Computed values

Crystal & Symmetry & System & Theory & Adsorption energy ΔE_ads of N at the random-phase approximation (RPA) level [eV] \\
\hline
rhombohedral TiMoC₂(10-14) slab & R-3m, no. 166 & sites: 1 & RPA, on RPBE's structures & 0.05 \\
NbW & Cmmm & (010) surface, sites: 1 & RPA, on RPBE's structures & -2.10 \\
cubic Eu₃InO(1 0 0) slab & Pm-3m, no. 221 & sites: 1 & RPA, on RPBE's structures & -1.30 \\
half-Heusler MgNiSb & F-43m & (110) surface, sites: 1 & RPA, on RPBE's structures & 0.54 \\
MnNi2 & I41/amd & (001) surface, sites: 1 & RPA, on RPBE's structures & -0.64 \\